Calculated properties

ωB97X-D3(BJ) run on the transition state of the gas-phase protolysis TaH2Cp2F + HF → TaHCp2F2 + H2, singlet path finished: r(Ta–H) for the bond being broken = 2.01 angstrom, Mayer bond order of the scissile tantalum–hydrogen bond = 0.41, r(H–F) for the bond being broken = 1.25 angstrom, Mayer bond order of the scissile hydrogen–fluorine bond = 0.32, forming Ta–F bond length = 2.36 angstrom, Mayer bond order of the forming Ta-F bond = 0.37
PBEsol ΔSCF on r2SCAN+rVV10 geometries run on O-covered Mo(110) (0.50 ML, threefold sites, 2×1), F atom (bonded to 2 Mo of the surface) of reacted ClF3 (split into Cl (on Mo) and 3 × F (on Mo)), surface coverage 0.89 nm⁻² (remark: not checked against measurements; other products may be lower) finished: ΔE_B(F 1s) + Φ(adsorbate-free surface), relative to the average over 3 F bonded to Cl in gaseous ClF3 = -3.77 eV
G0W0@ωB97X-D3(BJ)//ωB97X-D3(BJ) run on gaseous GeCl3(Me-amd), name: trichloro(N,N'-dimethylacetamidinato)germane finished: negative of the energy of occupied level 7 relative to vacuum, counted from the highest, degenerate levels grouped = 11.7 eV, negative of the energy of occupied level 8 relative to vacuum, counted from the highest, degenerate levels grouped = 11.7 eV, negative of the energy of occupied level 9 relative to vacuum, counted from the highest, degenerate levels grouped = 12.5 eV, negative of the energy of occupied level 10 relative to vacuum, counted from the highest, degenerate levels grouped = 12.9 eV, negative of the energy of occupied level 11 relative to vacuum, counted from the highest, degenerate levels grouped = 13.5 eV, negative of the energy of occupied level 12 relative to vacuum, counted from the highest, degenerate levels grouped = 13.7 eV
r2SCAN run on 4H-carborundum, Mg-Ge pair (Mg_Si–Ge_Si), first defect on the hexagonal (h) and second on the cubic (k) Si site, net magnetic moment 3 μB when the charge is +1 and 2 μB when it is 0 (remark: the pair isn't bound at some charges; such barriers missed their lab check, and real ones can be far lower) finished: hole capture barrier E_b (classical, CCD, initial charge state q = 0) = 0.03 eV, hole capture barrier from Marcus theory (initial charge state 0) = 0.02 eV
PBEsol ΔSCF on r2SCAN+rVV10 geometries run on bare β-Si3N4 (0001) surface, N atom (bonded to H, C and Si, and to Si of the surface; donating an H bond to N; N-C 1.56 Å, N-Si 1.93 Å, N-surface Si 1.86 Å) of intact adsorbed SiH2(NHtBu)2, surface coverage 0.67 nm⁻² (remark: its lab check passed, but had no case like this; the surface is metastable, as it has a lower form; partly dissociated, with a bond stretched by over 18%; at best metastable, as a reacted form is lower) finished: N 1s BE (vs. E_vac of the adsorbate-free surface, one-point calibration to experiment) = 404.78 eV, ΔE_B(N 1s) relative to the substrate line = 1.97 eV
HSE06 on r2SCAN geometries run on low-density a-InGaZnO4 model with ρ = 5.53 g·cm⁻³, O vacancy with one H 2.3 Å away (charge 0; as H on metal; the missing O was bonded to 1 Ga and 2 Zn; the metals nearest to the vacant site are Ga at 1.6 Å, Zn at 2.0 Å, Zn at 2.7 Å, Ga at 3.0 Å and Ga at 3.7 Å) (remark: not checked against measurements; a learned potential made the glass; the structure isn't a minimum in HSE06; it may ionize in a larger cell; this form is never the stable one in HSE06) finished: standard deviation of the full EPR spectrum due to In, Ga and H hyperfine splittings = 100.6 mT, standard deviation of the full EPR spectrum due to In, Ga and H hyperfine splittings excluding the largest-contributing nucleus = 6.5 mT, normalized participation ratio of the spin density (~170-atom cell) = 0.031
rev-vdW-DF2 on r2SCAN+rVV10 geometries run on amorphous Ta3N5, reaction Ta-N + CH3OH → Ta-OCH3 + H-N of one molecule with one Ta-N bond, at one 2.11 Å bond picked for a low transition state, with the attacked Ta bonded to 6 N, and the leaving N to 4 Ta at angles of 95°, 119° and 148° to the bond (remark: barely checked against measurements; a learned potential made the glass; other bonds change too; probably about 0.2 eV too low, to judge by coupled cluster on molecules; the search is unsure in glasses with a metal; the attacked bond doesn't fully break) finished: energy of the transition state with respect to the separated reactants (free molecule and glass) = 1.30 eV, barrier to reaction from the molecule's energetically most favourable state beside the bond = 0.56 eV
rev-vdW-DF2 run on unfunctionalized NiAl(110), ordered monolayer of the phosphonic acid C11H26NO3P (R-PO(OH)2 → RPO3H* + ½ H2, R = 11-aminoundecyl), grafting density 4.33 molecules/nm², 1 per simulation cell (remark: this kind of calculation missed its lab check; such tilts were far too large) finished: tail tilt angle θ from the surface normal = 38 degrees
HSE06 ΔSCF run on Si3N4/Al0.25Ga0.75N structure with polar interfaces, added Se atom (bonded to 2 Si at 2.29 to 2.30 Å and 1 Al at 2.38 Å; 1.4 Å into the amorphous Si3N4 from the interface at the metal face (0001) of Al0.25Ga0.75N) at an N dangling bond (backed by two Si and one Al) with Se in place of the N (charge +2; 1.4 Å into the amorphous Si3N4 from the interface at the metal face (0001) of Al0.25Ga0.75N) in a stack (remark: atoms' shifts narrowly missed their lab check; one small model of the interface; includes a wider rearrangement of the stack; its carriers may lie in a trap of the stack's own; a bond of the stack has broken) finished: ΔE_B(Se 3d) relative to H2Se(g) (solid from E_VBM of Al0.25Ga0.75N, gas from E_vac) = -9.21 eV
LAK on r2SCAN geometries run on a-InGaZnO (In:Ga:Zn = 5:1:6), O atom (bonded to 3 In; to 3 In and 1 Zn without the defect; 2.77 Å from the defect) at an O vacancy holding one H (charge +1; as H on metal; the missing O was bonded to 3 In and 1 Zn; nearest metals Zn at 2.0 Å, In at 2.3 Å, In at 2.4 Å, In at 2.8 Å and In at 2.8 Å) (remark: such values missed their lab check; a learned potential made the glass) finished: ¹⁷O NMR quadrupolar coupling parameter C_Q = 4.17 MHz
PBEsol on r2SCAN geometries run on Pd2Si (P-62m), Au on Pd's site, the lowest of the inequivalent sites, rich limits set by the pure elements or spontaneous vacancies, ignoring other compounds (remark: not checked against measurements) finished: dissolution energy of Au from bulk Au (Pd-rich) = 0.88 eV, dissolution energy of Au from bulk Au (Si-rich) = -0.26 eV
LDA on r2SCAN+rVV10 geometries run on Pca2_1 ZrO2 (100) slab in vacuum (6 cation layers), 2 Sm_Zr (top cation layer) + 1 V_O per 1×2 cell, cell area 51 Å², clean slab, polar axis ∥ [001] (remark: not checked against measurements; the doped film is only metastable) finished: E_sol(Sm), bixbyite Sm2O3 consumed, monoclinic ZrO2 released = -0.187 eV per Sm, E_vac offset change vs. undoped film (dopant-side face − far face) = -1.33 eV
HSE06 on r2SCAN geometries run on AlSb (aluminium antimonide) (F-43m), Al-site Ge in the core of the 90° Al-core Shockley partial, Burgers vector 1/6⟨112⟩, line along ⟨110⟩, glide plane (111), core structure: glide set, with the double-period reconstruction, one defect per 17.5 Å of line (remark: the same calculation in r2SCAN missed its lab check in Si; includes the potential of a charged line, which depends on the cell) finished: dislocation binding energy of the defect with charge +1, positive if attractive = 0.99 eV
r2SCAN with semicore states run on a-InGaZnO (In:Ga:Zn = 1:4:1), Ga atom (bonded to 4 O at 1.81 to 1.87 Å) (the 3rd highest in coupling of 3 such), no defects, quench #6 (remark: such values missed their lab check; a learned potential made the glass) finished: C_Q(⁷¹Ga) = -13.3 MHz
r2SCAN+rVV10 run on Ir(111) with a (2×2) O adlayer at quarter-monolayer coverage in fcc hollows, band of the bend of IrH bonded to 9 Ir (the lower in wavenumber of 2 such; one mode per cell) at the reacting site after the step Pt(MeCp)Me3 → C9H15Pt* + H* (Pt(MeCp)Me3 dissociates at a C-H bond of the ring's methyl), simulation cell of 1.0 nm² (remark: such values missed their lab check in r2SCAN+rVV10; the product may have lower forms) finished: harmonic vibrational frequency = 481 cm⁻¹, vibrational wavenumber in the harmonic approximation with hydrogen exchanged for deuterium = 342 cm⁻¹
HSE06 run on cubic diindium trioxide, Tc atom occupying an In lattice site, charge +3, spin 1/2, on the In site with 6 O at a mean 2.19 Å, about C2 symmetry, nucleus: Tc with 6 O at 1.78 to 2.18 Å, part of the defect and with the most spin (remark: transition-metal guests' couplings missed their lab check; the orbital term is left out, and may be large) finished: ⁹⁹Tc dipolar hyperfine constant b (A∥ = a + 2b) = -136 MHz